Computed values

Formula, Space group, Case, Theory, Remark, Result
non-crystalline HfO2 carrying 6.7 OH per nm² of surface, -, "Cl atom (bonded to Zr, and to Hf of the surface; Cl-Zr 2.66 Å, Cl-surface Hf 2.68 Å) of intact adsorbed ZrCl4, adsorbed at a surface density of 0.84 × 10¹⁴ per cm²", PBEsol ΔSCF on r²SCAN+rVV10 geometries, "its lab check passed, but had no case like this; one small patch, and a learned potential made the glass; a bond of the surface opens", binding energy Eb of the chlorine 2p3/2 level with respect to the vacuum level of the surface without adsorbates (calibrated to one measured line) 203.05 eV
amorphous In-Ga-Zn oxide (In:Ga:Zn = 2:1:2), -, "Zn atom (neighbours O at 1.93, 1.95 and 1.97 Å; H at 1.71 Å; nearest metal Zn at 2.77 Å; 1.71 Å from the defect) at interstitial H (charge -1; as H on metal; nearest metals Zn at 1.7 Å, Zn at 1.7 Å, In at 2.7 Å, In at 3.2 Å and Zn at 3.4 Å)", LAK ΔSCF on r²SCAN geometries, "not checked against measurements; a learned potential made the glass; usually not the lowest form at this charge; without the cell's charged background, about 0.2 eV higher per unit of positive charge", Zn 2p XPS binding energy shift vs. the mean over Zn atoms in the defect-free film -0.81 eV
B atom at an interstitial site inside a suspended 2H-WS2 monolayer, -, -, r²SCAN+rVV10, the same atoms are lower as another defect; not checked against measurements, formation enthalpy of the neutral defect relative to α-B 4.25 eV
InSb (indium antimonide), -, Mo replacing In, DFT-HSE06, -, "nearest-neighbour Mo–Sb distance, charge state 0 2.71 Å; Mo displacement from the ideal lattice site, charge state 0 0.05 Å"
gas-phase reaction BH2(NiPr2) → BH + HNiPr2, -, -, transition-state theory on r²SCAN-D4//PBE0-D3(BJ), not checked against measurements; the saddle lies below the separated products; the program warned about an electronic state, log10(k∞/s⁻¹) at 200 °C -39.0; log10(k∞/s⁻¹) at 300 °C -29.0; log10(k∞/s⁻¹) at 400 °C -21.9
a-In–Ga–Zn–O with cation ratio In:Ga:Zn = 1:1:2, -, "O atom (bonded to 1 Ga and 3 Zn; 3.34 Å from the defect) at interstitial H (charge +1; as a hydroxyl; nearest metals Zn at 2.2 Å, Zn at 2.4 Å, Zn at 2.5 Å, Ga at 2.5 Å and In at 2.7 Å)", LAK on r²SCAN geometries, such values missed their lab check; a learned potential made the glass, ¹⁷O C_Q -0.82 MHz
amorphous In-Zn-O with In:Zn = 1:3, -, "O atom (bonded to 2 In and 2 Zn; 2.71 Å from the defect) at an O vacancy holding two H (charge 0; as two H on metals; the missing O was bonded to 2 In and 2 Zn; nearest metals Zn at 1.9 Å, Zn at 2.3 Å, In at 2.4 Å, In at 2.6 Å and Zn at 2.7 Å)", DFT-r2SCAN, such values missed their lab check; a learned potential made the glass; includes a lasting rearrangement of the glass, ¹⁷O C_Q -3.53 MHz; electric-field-gradient (EFG) asymmetry η 0.89
gas-phase dissociative ionization e⁻ + Ir(hfac)(C2H4)2 → Ir(C2H4)2 + hfac⁺ (rearranged) + 2 e⁻, -, hfac: hexafluoroacetylacetonato, r²SCAN-D4//ωB97X-D3(BJ), not checked against measurements, thermochemical onset at 0 K 14.21 eV
non-crystalline Al2O3 with 7.2 surface OH groups per square nanometer, -, "reaction [C2H5O]* + Mo(CO)6 → [C2H5O]Mo(CO)5* + CO at a full inhibitor layer of ethanol (bound by EtOH + OH* → C2H5O* + H2O; 5.4 per nm²), cell footprint 1.11 nm²", rev-vdW-DF2//r²SCAN+rVV10, not checked against measurements; one patch of a glass that a learned potential made; the slab has a lower form, "ETS − E(separated reactants) 1.38 eV; barrier height measured from the adsorbed state 1.86 eV; E(adsorbed products) − E(separated reactants) 1.35 eV; reaction energy including product desorption, relative to the separated reactants 1.36 eV"
"aqueous conversion of [Ru(C6H5O)(H2O)5]²⁺ (octahedral, doublet, ligand bound by 1 phenolic O) to [Ru(C6H6O)(OH)(H2O)4]²⁺ (octahedral, doublet, ligand bound by 1 phenolic OH)", -, "balanced by liquid water; ligand, in any protonation state: phenolate", ωB97M-V/SMD//B3LYP-D4 with no outer waters, not checked against measurements, ΔG° at 25 °C 31.1 kJ mol⁻¹
pristine Pt(111), -, "one impact of a neutral 14.3 eV Xe atom, snapshot at maximum force on the projectile, 45° off normal, 0 K slab, initial line of flight 1.30 and 0.93 Å from two outermost-layer Pt atoms", r²SCAN+rVV10 on r²SCAN geometries, "not checked against measurements; one trajectory, not a mean", "potential energy U, with U = 0 for the slab at rest and the projectile infinitely far away 5.16 eV"
O vacancy near the SiO2/4H-SiC(11-20) interface, -, "0.0 Å into the amorphous SiO2 from interface 1, total charge 0, reaction: Si-Si + H2O → Si-OH + H-Si", r²SCAN + transition-state theory with a kT/h prefactor, one path at one site in one model; an end point may not be fully relaxed; may include a change elsewhere in the stack; not checked against measurements, "common logarithm of the forward rate coefficient in s⁻¹, with zero-point correction, at 125 °C -1.5; common logarithm of the forward rate coefficient in s⁻¹, with zero-point correction, at 400 °C 4.6; log10(k_rev/s⁻¹) with zero-point energy correction at 125 °C -7.3; log10(k_rev/s⁻¹) with zero-point energy correction at 400 °C 1.2"
pair of neutral Ne and Al atoms in vacuum, -, energetically lowest electronic state obtained, scalar-relativistic r²SCAN, the basis may hold a barely bound electron too tightly, energy separation of the two lowest-lying electronic configurations found at an internuclear distance of 0.125 Å 0.42 eV
amorphous CaMgSi2O6, -, "reaction Mg-O + H2O → Mg-OH + H-O of one molecule with one Mg-O bond, at one 2.01 Å bond picked as typical, with the attacked Mg bonded to 6 O, and the leaving O to 1 Si, 2 Mg and 1 Ca at angles of 100°, 110° and 126° to the bond", transition-state theory on r²SCAN+rVV10, not checked against measurements; a learned potential made the glass; other bonds change too; the search is unsure in glasses with a metal; the attacked bond doesn't fully break; no tunnelling or back reaction, "lg r at 400 °C (reaction frequency r per bond in s⁻¹, gas uptake equilibrated at 1 bar) -3.7; lg r at 900 °C (reaction frequency r per bond in s⁻¹, gas uptake equilibrated at 1 bar) -0.1"
otherwise clean Si(001)-(2×1) surface, -, "reaction F* + H* → HF(g) (recombinative desorption) at the two atoms of one dimer (Ge-F and Ge-H), cell cross-section 2.36 nm² parallel to the surface", HSE06-D3(BJ)//r²SCAN+rVV10, r2SCAN+rVV10 missed its lab check on barriers, forward activation energy 1.76 eV; reverse activation energy from the adsorbed products 0.55 eV
the gas-phase dissociation Te(SiMe3)Cl → TeCl + SiMe3, -, -, PBE0-D3(BJ)//ωB97X-D3(BJ), not checked against measurements, bond dissociation energy at 0 K 2.83 eV
wurtzite-structure Al0.75Sc0.25N with 6.25% cation-site occupancy by silicon and 2.08% charge-compensating metal-site vacancies, -, "(0001) film, -1% biaxial strain, one Al32Sc12Si3N48 SQS, single-domain", r²SCAN+rVV10, -, clamped-ion piezoelectric constant e33 -0.56 C/m²; internal-relaxation part of the piezoelectric stress coefficient e33 2.51 C/m²; clamped-ion elastic stiffness constant c33 415 GPa
"benzaldehyde adsorbed on Si(100)-(2×1), with one Cl on each dimer atom", -, "molecular adsorption, coverage 0.85 nm⁻²", r²SCAN+rVV10, "at best metastable, as a reacted form is lower in r2SCAN+rVV10", "substrate deformation energy E_def,sub 0.00 eV; distortion energy of the adsorbate, E_dist,ads 0.00 eV; adsorbate-slab interaction energy, excluding deformation energies -0.39 eV; nonlocal dispersion contribution to the adsorption energy -0.26 eV"
the reaction C2H6* → 2 CH3* on Al/Rh-terminated RhAl(110), -, -, harmonic transition-state theory on optB88-vdW//rev-vdW-DF2, the same calculation in rev-vdW-DF2 missed its lab check on barriers, log10 of the forward rate coefficient in s⁻¹ at 200 °C -13.9; log10 of the forward rate coefficient in s⁻¹ at 300 °C -9.5; log10 of the forward rate coefficient in s⁻¹ at 400 °C -6.4; log10 of the backward rate constant in site⁻¹ s⁻¹ at 300 °C and unit coverages -2.7; log10 of the reactive sticking probability at 300 °C -21.2
Ir, Fm-3m, "free-standing 3.11 nm thick (111) film, 14 atomic layers, 300 K, current along [10-1]", PBEsol + non-self-consistent spin-orbit coupling on rescaled r²SCAN geometries, not checked against measurements, width-normalised ballistic conductance for a chemical potential shift of -0.2 eV 66.8 G₀/nm; width-normalised ballistic conductance for a chemical potential shift of -0.1 eV 66.7 G₀/nm; width-normalised ballistic conductance for a chemical potential shift of +0.1 eV 65.8 G₀/nm; width-normalised ballistic conductance for a chemical potential shift of +0.2 eV 66.2 G₀/nm
reaction TiCp(NH)* → Ti(Cp)* + NH* on N/Ti-terminated TiN(100), -, -, harmonic transition-state theory on optB88-vdW//rev-vdW-DF2, the same calculation in rev-vdW-DF2 missed its lab check on barriers; the saddle has no imaginary mode on a rigid slab, log10 of the forward rate coefficient in s⁻¹ at 200 °C -12.7; log10 of the forward rate coefficient in s⁻¹ at 300 °C -8.2; log10 of the forward rate coefficient in s⁻¹ at 400 °C -5.1; log10 of the backward rate constant in site⁻¹ s⁻¹ at 300 °C and unit coverages 10.3
bare W(110), -, "reaction [C7H7N]H* + HfCl4 → [C7H7N]HfCl3* + HCl at a full inhibitor layer of p-toluidine (bound by toluidine → C7H8N* + ½ H2; 2.0 per nm²), 1.48 nm² cell, gas at 10 Pa", transition-state theory on rev-vdW-DF2//r²SCAN+rVV10, not checked against measurements; with estimated vibrations, "log10(r_net / s⁻¹) per site at 150 °C, competing reactions neglected -8.3; log10(r_net / s⁻¹) per site at 250 °C, competing reactions neglected -6.9; log10(r_net / s⁻¹) per site at 350 °C, competing reactions neglected -6.0"
conversion of adsorbed CNC(CH3)NC and adsorbed oxygen into adsorbed CNC(CH2)NC and adsorbed OH on Rh(111), -, -, harmonic transition-state theory on optB88-vdW//rev-vdW-DF2, the same calculation in rev-vdW-DF2 missed its lab check on barriers, "log10(kf/s⁻¹) at 200 °C, per site at unit coverages -3.2; log10(kf/s⁻¹) at 300 °C, per site at unit coverages -0.5; log10(kf/s⁻¹) at 400 °C, per site at unit coverages 1.4; log10 of the backward rate constant in site⁻¹ s⁻¹ at 300 °C and unit coverages 8.2"
gallium interstitial in amorphous Si4O5N2, -, Fermi level at the middle of the band gap, PBEsol on r²SCAN geometries, "not checked against measurements; a learned potential made the glass; the cell was lower at charge 0, which isn't counted", most stable charge state 1 e